DFT results

Ag2HgO4 (I41/a, no. 88), cadmium-for-silver substitution (CdAg), 1 in 8 by r²SCAN → net μ_spin per cell 1 μ_B, highest spin moment of any atom 0.203 μ_B
Ge3O4 (P42/mbc, no. 135) by MACE-MPA-0 (machine-learned potential) → volume per atom 13.5 Å³ per atom
La2Ni2O5 (P42/m, no. 84) by PET-MAD-S 1.6 (machine-learned potential) → bulk modulus B 134 GPa
MoTa4 (I4/m, no. 87) by r²SCAN → lattice parameter a 7.356 Å, lattice parameter c 3.240 Å, ρ_calc 15.53 g/cm^3, mean nearest-neighbor separation 2.765 Å, shortest interatomic distance 2.765 Å
NbS6Sn2 (C2/m, no. 12), 2D sheet, 1 layer by r2SCAN+rVV10 → mean density of states in a window of roughly ±0.2 eV centred on EF 0.199 states/eV per atom
PdNi2Sn4 (C2/m), (110) surface, 7.8 Å film by r²SCAN → mean nearest-neighbor separation 2.581 Å, geometric slab thickness excluding atomic radii 7.023 Å, shortest interatomic distance 2.540 Å
AsGa3InSb3 (R3m, no. 160), neutral indium-on-antimony antisite defect (InSb) (next to 3 Ga and 1 In), 32-atom cell by HISS → mean density of states in a window of roughly ±0.4 eV centred on EF 0.140 states/eV per atom
Ge2HfTa2V (I4mm, no. 107) by PBEsol+DMFT → maximum long-time d-shell magnetic moment in the paramagnetic phase 0.851 μ_B, max. instantaneous d moment 2.090 μ_B, quasiparticle mass enhancement 1/Z 1.485
AgZn2Zr (Fm-3m, no. 225), aluminum-for-zinc substitution (AlZn), 1 in 16 by HISS → mean density of states in a window of roughly ±0.4 eV centred on EF 0.342 states/eV per atom
Cd5HgTe6 (R3, no. 146), neutral missing tellurium atom (VTe) (site 4 of 4), 24-atom cell by r²SCAN → average outward displacement of the defect's nearest neighbors -0.394 Å, largest host-atom relaxation distance 0.862 Å
AlB2 (P6/mmm, no. 191), silver-for-aluminum substitution (AgAl), 1 in 24 by WC → mean density of states in a window of roughly ±0.4 eV centred on EF 0.130 states/eV per atom
CuGe4La2Pt(010) (Amm2, no. 38), 6.5 Å film by HSE → mean density of states in a window of roughly ±0.2 eV centred on EF 0.463 states/eV per atom